1. ZnInGaO4 (R3m), Re on Zn's site: DD-RSH-CAM (remark: this charge state isn't settled) minimum Re–O interatomic distance in charge state +5 1.71 angstrom, distance of the Re atom from the lattice site, charge +5 0.03 angstrom, minimum Re–O interatomic distance in charge state +4 1.74 angstrom, distance of the Re atom from the lattice site, charge +4 0.07 angstrom, minimum Re–O interatomic distance in charge state +3 1.83 angstrom, distance of the Re atom from the lattice site, charge +3 0.14 angstrom